Computed values

Task: estimate the r²SCAN+D4 result for chalcostibite CuSbS2 (Pnma, #62).
Answer: DOS effective mass of electrons m_de 2.56 m_0, minimum energy separation to the next conduction band for states near the CBM 0.00 eV, electron effective mass in the lightest direction 0.40 m_0, electron effective mass in the heaviest direction 1.13 m_0, energy separation to the next conduction band at the CBM 0.00 eV and hole density-of-states effective mass 3.18 m_0

Task: estimate the DFT-r2SCAN result for La2MnPdO6 (R-3, #148).
Answer: DOS effective mass of electrons m_de 3.16 m_0, electron effective mass in the lightest direction 0.72 m_0, electron effective mass in the heaviest direction 0.90 m_0, energy separation to the next conduction band at the CBM 0.00 eV, hole density-of-states effective mass 1.59 m_0 and lowest hole effective mass in any crystal direction 0.52 m_0

Task: estimate the DFT-r2SCAN result for ZnO2 (Pa-3).
Answer: DOS effective mass of electrons m_de 10.31 m_0, electron effective mass in the lightest direction 1.95 m_0, electron effective mass in the heaviest direction 1.95 m_0, energy separation to the next conduction band at the CBM 0.95 eV, hole density-of-states effective mass 2.76 m_0 and lowest hole effective mass in any crystal direction 1.24 m_0

Q: What does DFT-r2SCAN give for SeS2 (P-3m1)?
A: The DOS effective mass of electrons m_de is 0.18 m_0, the electron effective mass in the lightest direction is 0.13 m_0, the electron effective mass in the heaviest direction is 0.44 m_0, the energy separation to the next conduction band at the CBM is 0.64 eV, the hole density-of-states effective mass is 2.88 m_0 and the lowest hole effective mass in any crystal direction is 0.48 m_0.

Task: estimate the r²SCAN+rVV10 result for CrSBr (Pmmn, #59).
Answer: DOS effective mass of electrons m_de 3.46 m_0, electron effective mass in the lightest direction 0.23 m_0, electron effective mass in the heaviest direction 33.3 m_0, energy separation to the next conduction band at the CBM 0.00 eV, hole density-of-states effective mass 0.87 m_0 and lowest hole effective mass in any crystal direction 0.50 m_0

Task: estimate the r²SCAN+rVV10 result for Tl2IBr (Amm2, #38).
Answer: DOS effective mass of electrons m_de 0.51 m_0, electron effective mass in the lightest direction 0.30 m_0, electron effective mass in the heaviest direction 0.34 m_0, energy separation to the next conduction band at the CBM 0.79 eV, hole density-of-states effective mass 0.86 m_0 and lowest hole effective mass in any crystal direction 0.31 m_0

Task: estimate the r²SCAN+rVV10 result for ZrGeTe4 (Cmc21, #36).
Answer: DOS effective mass of electrons m_de 0.67 m_0, electron effective mass in the lightest direction 0.33 m_0, electron effective mass in the heaviest direction 0.50 m_0, energy separation to the next conduction band at the CBM 0.00 eV, hole density-of-states effective mass 0.52 m_0 and lowest hole effective mass in any crystal direction 0.31 m_0

Q: What does DFT-r2SCAN give for Ag2BaSiSe4 (I222, #23)?
A: The DOS effective mass of electrons m_de is 0.245 m_0, the electron effective mass in the lightest direction is 0.17 m_0, the electron effective mass in the heaviest direction is 0.393 m_0, the energy separation to the next conduction band at the CBM is 1.58 eV, the hole density-of-states effective mass is 0.39 m_0 and the lowest hole effective mass in any crystal direction is 0.337 m_0.